Simulation summary

t-HfO2, +2% uniaxial strain along [001] | GW (G₀W₀@PBE) | calculated band gap 6.11 eV; vs measured: unstrained HfO2 (phase not stated): band gap 5.68 eV
SnSi3 (Fmm2), +3% uniaxial strain along [001], other dimensions held | PET-MAD-S 1.6 (machine-learned potential) (remark: without LO-TO splitting) | highest zone-center phonon 446 cm⁻¹
Si7C (P-43m) | PBEsol | density of states within about 0.2 eV of the Fermi level 0.065 states/eV per atom
ScCu2AlO4 (P-3m1) | mBJ (remark: doubtful) | hole mass (harmonic mean over directions) 1.831 m_e